Calculated properties

compound & method & electron effective mass m* [m_e] \\
\hline
PbFCl-type bismuth oxybromide & r²SCAN+D4 & 0.36 \\